Simulation summary

compound & space group & system & theory & lattice thermal conductivity in its best direction at 600 K by the Boltzmann equation in r2SCAN [W/(m K)] & lattice thermal conductivity in its worst direction at 600 K by the Boltzmann equation in r2SCAN [W/(m K)] & ratio of the best direction's lattice thermal conductivity to the worst's at 600 K by the Boltzmann equation in r2SCAN & mean lattice thermal conductivity with one isotope of each element at 600 K by the Boltzmann equation in r2SCAN [W/(m K)] & mean width of the phonons, as a share of their frequency, at 600 K by the Boltzmann equation in r2SCAN [%] & share of the lattice thermal conductivity that is tunnelling between modes at 600 K by the Boltzmann equation in r2SCAN [%] \\
\hline
LiNbO3-type MgTiO3 & R3c & temperature: 600 & r2SCAN & 6.18 & 5.86 & 1.05 & 6.10 & 3.2 & 14 \\